As measured, CuGaTe2 (I-42d) has a band gap of 1.24 eV (chalcopyrite, direct). Within HSE06, chalcopyrite copper gallium ditelluride (I-42d, no. 122) is found to have a calculated band-gap energy of 1.28 eV.
Within PBEsol, tetragonal caesium superoxide(001) (10.7 Å thick film) is found to have a calculated band-gap energy of 0.00 eV.
Mn2Ga2Sn(0001) (P-3m1, no. 164) (14.9 Å thick film) was studied in vdW-DF-C09, where its calculated band-gap energy equals 0.00 eV.
Within DD-r2SCANH, Mg2SnGeN4 (Pc) is found to have a calculated band-gap energy of 3.62 eV.